Calculated properties

Q: What does DFT-HSE06 give for Zn4S3Te in R3m?
A: The calculated electronic band gap is 1.14 eV.

Task: estimate the rVV10 result for a freestanding sheet of Mo2SSe3 in Pmc21 (2-layer) (remark: doubtful).
Answer: EA 4.62 eV

Q: What does DFT-HSE06 give for Nb3TiC2Sn2 in P3m1?
A: The electronic DOS in a window of about ±0.4 eV centered on the Fermi energy is 0.390 states/eV per atom.

Task: estimate the DFT-r2SCAN result for a neutral Ca-on-Bi antisite defect in CaIn2Bi in P4/mmm (pure-element reservoirs, 32-atom supercell).
Answer: ΔE_f 0.22 eV

Q: What does DFT-r2SCAN give for HfTi4N in P-1?
A: The a-axis length is 5.217 Å, the b is 5.683 Å and the cell length c is 7.127 Å.

Q: What does optPBE-vdW give for MgCu2SiSe3Te(010) surface in Cm (slab thickness = 4.1 Å) (remark: doubtful: it includes the strain energy of another functional's geometry)?
A: The E_surf is 0.45 J/m2.

Q: What does PET-OMat-S (machine-learned potential) give for vanadium substituting for Zr (site 1 of 2) in Hf3Zr2Se6Te4 in P3m1 (sublattice concentration 1/6) (remark: doubtful: it includes the strain energy of another functional's geometry)?
A: The substitution energy E_sub is 2.08 eV.

Task: estimate the DFT-r2SCAN result for the (11-20) surface of CuInSn in R-3m (8.9 Å film).
Answer: electronic DOS in a window of about ±0.2 eV centered on the Fermi energy 0.309 states/eV per atom